First-principles data

According to HSE06 with spin-orbit coupling, PdGeS3 in Pmma, orthorhombic has a difference between the direct and fundamental band gaps (HSE06+SOC) of 0.25 eV and a spin–orbit lowering of the HSE06 gap E_g of 0.00 eV.

According to r²SCAN, Ti7Ru10Si3 in R-3m, rhombohedral (non-spin-polarized) has a volumetric mass density of 8.65 g/cm³, a cohesive energy of the solid of 6.39 eV per atom and an electronic density of states at the Fermi level N(E_F) of 0.135 per eV per atom.